Simulation summary

orthorhombic CaVO3 (space group Pnma, No. 62)
functional: r2SCAN
remark: not an altermagnet
spin polarisation of a current along its best direction: 0.00 %
largest altermagnetic splitting: 0.00 eV
mean altermagnetic splitting: 0.000 eV

NaYMnWO6 (space group P2_1, No. 4)
functional: r2SCAN
remark: not an altermagnet
spin polarisation of a current along its best direction: 0.00 %
largest altermagnetic splitting: 0.00 eV
mean altermagnetic splitting: 0.000 eV